| Crystal | Space group | System | experiment | Theory | Remark | Result |
|---|---|---|---|---|---|---|
| Hf5Ru4Ni intermetallic | P4/mmm | (101)-oriented surface, film thickness 12.5 Å | - | DFT-PBEsol | doubtful: the cells may differ in a second way, such as a distortion that only some of them made, so their differences needn't come from the stated change | density of states within about 0.2 eV of the Fermi level 0.686 states/eV per atom |
| NaAuO2 (sodium gold oxide) | Cmcm | (100)-oriented surface, film thickness 5.4 Å | - | SevenNet-0 (machine-learned potential) | - | surface energy 0.2 J/m² |
| LaPt intermetallic | - | slab model of the (110) surface, approximately 13 Å thick, with Gd on the outermost La sites | - | HISS | - | density of states within about 0.2 eV of the Fermi level 0.453 states/eV per atom; spin polarisation near the Fermi level 3.72 %; largest spin moment on one atom 7.058 μB |
| Pt2PdTe6 | P-31m | - | - | SevenNet-0 (machine-learned potential) | - | lowest optical phonon at the zone centre (negative if imaginary) 26.35 cm⁻¹ |
| ordered Nb2W0.5Mo2.5(110) | P4/mmm | film thickness 9.0 Å | - | DFT-PBEsol | - | surface energy 2.9 J/m² |
| Ag2SiTeSe2 | Imm2 | - | - | DFT-HSE06 | - | theoretical band gap 1.0 eV |
| Si | C2/m | Al substituting for Si (site 1 of 4), 3.12% Al | - | WC | - | theoretical gap between filled and empty levels 0.000 eV |
| Mg2HgZnSe3S | Cm | - | - | DFT-HSE06 | - | theoretical band gap 2.2 eV |
| SbTeCl | - | Vac_Sb^0 defect in a sheet, 36 atoms per supercell | - | HSE06+D3(BJ) | doubtful | ionization potential 5.7 eV |
| cubic perovskite RbCaH3 | - | Y_Ca defect, Y doping level: 12.5% | - | DFT-PBEsol | doubtful | net spin moment of the cell 0.333 μB; largest spin moment on one atom 0.049 μB |
| Mn2NiAl3 | P4/mmm | (110) surface, 5.9 Å film | - | WC | - | work function 4.4 eV |
| CuP2 | P21/c | - | formation enthalpy = -29 kcal/mol, or -0.419 eV/atom (298 K) | DFT-PBEsol | - | formation energy -0.2 eV per atom |
| Sr2Ni2As2N(010) | C2/m | film thickness 5.9 Å | - | PET-OMat-S (machine-learned potential) | - | surface energy 0.9 J/m² |
| Ni2CuAl intermetallic | I-4m2 | (100)-oriented surface, film thickness 3.6 Å | - | DFT-r2SCAN | - | theoretical band gap 0.0 eV |
| AuCuIn intermetallic | I4/mmm | - | - | DFT-r2SCAN | - | formation energy -0.1 eV per atom |
| Y4ScSe7 (yttrium scandium selenide) | Cm | Sc_Y^0 defect (site 2 of 4), 36-atom cell, chemical potentials of the pure elements | - | r²SCAN+D3(BJ)-ATM | doubtful: it includes the strain energy of another functional's geometry | formation energy 0.6 eV |
| Na2MnSnSe4 (sodium manganese tin selenide) | I-4 | Vac_Na^0 defect (site 1 of 2), 32 atoms per supercell | - | DFT (LDA) | - | net spin moment of the cell 1 μB; largest spin moment on one atom 4.328 μB |
| CsRbTlSb (cesium rubidium thallium antimonide) | Imm2 | (100)-oriented surface, film thickness 4.6 Å | - | HISS | - | theoretical band gap 1.2 eV |
| Pd12In3Sn | P4/mmm | Pb substituting for In (site 1 of 2), 1 in 6 | - | r²SCAN+SOC | - | density of states within about 0.4 eV of the Fermi level 0.646 states/eV per atom |
| C15 Laves phase TaV2 | - | - | - | PBEsol+DMFT | - | largest lasting moment of a d shell in the paramagnet 0.237 μB; largest instantaneous moment of a d shell 1.869 μB |
| Sc5HfN4 (scandium hafnium nitride) | C2/m | - | - | MACE-MPA-0 (machine-learned potential) | - | bulk modulus 131 GPa |
| Sr2TaN3 (strontium tantalum nitride) | C2/c | (001)-oriented surface, film thickness 12.5 Å | - | DFT-HSE06 | - | electron affinity 1.8 eV |
| Pt11Al5 intermetallic | P2/m | Vac_Al^0 defect (next to 2 Al and 10 Pt), 32 atoms per supercell | - | DFT-PBEsol | - | density of states within about 0.4 eV of the Fermi level 0.460 states/eV per atom |
| Pd2Te3 (palladium telluride) | P-3m1 | Vac_Pd^0 defect (7-fold site), tellurium-rich, 30 atoms/cell | - | vdW-DF-C09 | doubtful: it includes the strain energy of another functional's geometry | formation energy 0.4 eV |